Calculated properties

Within r2SCAN meta-GGA, Pd at the Σ13 (431)[-111] symmetric tilt grain boundary in fcc Cu (substituting on the most open Cu site, one solute atom per 0.98 nm²) (remark: this method missed its lab check) is found to have an impurity segregation energy with respect to the substitutional position in bulk Cu (negative = attractive) of -0.33 eV.